Computed values

tetragonal Ti5NbSn2 [I4/mmm, tetragonal] / r²SCAN / magnetic moment 0.00 Bohr magnetons per atom
tetragonal Ca5Au2Sn [I4/mcm, tetragonal] / r²SCAN / real permittivity ε′ at 633 nm -3.7 / imaginary part of the relative permittivity at 633 nm 16
rhombohedral BaCo3V2O8(OH)2 [R-3m, rhombohedral] / r2SCAN+U / abs(C_Q) for Co 101 MHz / Co NQR frequency ν_NQR (highest line) 21.4 MHz / electric field gradient V_zz at V -0.51 ×10²¹ V/m² / V-site field-gradient asymmetry parameter 0.16 / abs(C_Q) for V 0.637 MHz / V NQR frequency ν_NQR (highest line) 0.136 MHz
monoclinic Co8Ni3 [C2/m, monoclinic] / r²SCAN / avg. Bader vol. (Co) 10.6 Å³ / avg. Bader vol. (Ni) 10.9 Å³
orthorhombic SrAgBeF5 [Cmcm, orthorhombic] / r²SCAN / valence-band separation E_v1 − E_v2 0.35 eV
tetragonal La5Ni2Si [I4/mcm, tetragonal] / r²SCAN / number of 5d electrons per lanthanum atom in filled states 2.3 / lanthanum 5d band centre (filled states only, Fermi level at zero) -1.67 eV / number of 4f electrons per lanthanum atom in filled states 0.2 / lanthanum 4f band centre (filled states only, Fermi level at zero) -1.32 eV / number of 3d electrons per nickel atom in filled states 8.8 / nickel 3d band centre (filled states only, Fermi level at zero) -1.98 eV
monoclinic Sc3NiPd [P21/m, monoclinic] / r²SCAN / electric field gradient V_zz at Ni -7.48 ×10²¹ V/m² / Ni-site field-gradient asymmetry parameter 0.66 / abs(C_Q) for Ni 29.3 MHz / Ni NQR frequency ν_NQR (highest line) 15.7 MHz / electric field gradient V_zz at Pd -8.81 ×10²¹ V/m² / Pd-site field-gradient asymmetry parameter 0.21
hexagonal V5Si3N [P63/mcm, hexagonal] / r²SCAN / 450 nm reflectance 47 % / 550 nm reflectance 49 % / 633 nm reflectance 51 % / 650 nm reflectance 52 %
tetragonal Rh3PtZn4 [P4/mmm, tetragonal] / r²SCAN / nearest-neighbour Rh–Zn distance 2.57 Å / nearest-neighbour Pt–Zn distance 2.64 Å
La3Rh2Ag2Ge4 [Immm] / r²SCAN / 450 nm reflectance 41 % / 550 nm reflectance 45 % / 633 nm reflectance 45 % / 650 nm reflectance 46 %
monoclinic ZrTa2Se6 [C2/m, monoclinic] / r2SCAN+rVV10 / C11 44.7 GPa / C12 19.0 GPa / C13 25.3 GPa / C22 140 GPa / C23 21.7 GPa / C33 109 GPa
monoclinic Pb2Mo(PO4)(P2O7) [P21/c, monoclinic] / r2SCAN+U / Neel temperature 5.4 K / T_MF 9.0 K / Curie–Weiss θ 0.93 K / magnon bandwidth 2.3 meV / maximum magnon velocity v_max 0.67 km s⁻¹ / smallest spin wave velocity 0.31 km s⁻¹
hexagonal CsGdTe2 [P63/mmc, hexagonal] / r2SCAN+rVV10 / cell volume per atom 39.4 Å3/atom
tetragonal Nb2Ru5GeB2 [P4/mbm, tetragonal] / r²SCAN / formation energy -0.56 eV/atom
TaZnGa2 [I-4m2] / r²SCAN / N_5d(E_F) of Ta in states/(eV·Ta atom) 0.67 / N_3d(E_F) of Zn in states/(eV·Zn atom) 0.016 / N_4s(E_F) of Ga in states/(eV·Ga atom) 0.011 / N_4p(E_F) of Ga in states/(eV·Ga atom) 0.14
monoclinic ordered K0.5Na0.5CoCl3 [C2/c, monoclinic] / r2SCAN+U+rVV10 / cell volume per atom 27.4 Å3/atom